Calculated properties

With DFT-HSE06, we obtain for an O vacancy with added F near the interface of amorphous SiO2 on amorphous InGaZnO4 (model 2) (5.7 Å into the amorphous SiO2 from interface 1) (remark: one site in one model) a net spin moment (charge state 0) of 1 μB, a length of the F atom's shortest bond, to Si (charge state 0) of 1.569 Å, an intrinsic atomic orbital (IAO) charge of the F atom (charge state 0) of -0.54 e and a largest Hirshfeld spin of one atom, on Si (charge state 0) of 0.66 μB.
Calculations on an O vacancy near the interface of GeO2 on Ge(001) (3.5 Å into the amorphous GeO2 from interface 2, at a site bonded to 2 Ge) with DFT-HSE06 (remark: one site in one model) yield a net spin moment (charge state 0) of 0.00 μB and a shortest distance across the vacancy, Ge-Ge (charge state 0) of 2.77 Å.
Calculations on Al-for-Se substitution in a freestanding 2H-phase WSe2 monolayer with DFT-HSE06 (remark: the spin is unsure; such sites, shapes and spins missed their lab check) yield a net spin moment (charge +1) of 0.0 μB.
Calculations on a near-interface carbon interstitial in SiO2/4H-SiC(11-20) (6.4 Å into the 4H-SiC from interface 1, bonded to 1 C + 2 Si at charge +2, bonded to 1 C + 3 Si at charge -2) with DFT-HSE06 (remark: one site in one model) yield a net spin moment (charge state +2) of 0.00 μB, a length of the C atom's shortest bond, to C (charge state +2) of 1.257 Å and an intrinsic atomic orbital (IAO) charge of the C atom (charge state +2) of -0.30 e.